DFT results

An O atom (bonded to Ru, and to Zn of the surface) of intact adsorbed RuO4 on fluorinated ZnO(10-10) surface of wurtzite, 11.9 F per nm² (coverage 0.75 per nm²) was studied in r²SCAN+rVV10 (remark: the surface is metastable, as it has a lower form), where its bond distance R(O–Ru) equals 1.71 Å, its adsorbate–substrate bond distance d(O–Zn) equals 2.13 Å and its z coordinate relative to the highest non-hydrogen atom of the slab without adsorbate equals 0.0 Å.